Simulation summary

WF₆/ZrN(100), clean surface, coverage 0.73 × 10¹⁴ cm⁻², molecular state by rev-vdW-DF2 => shortest bond length between an W atom of the adsorbate and an N atom of the surface 2.13 angstrom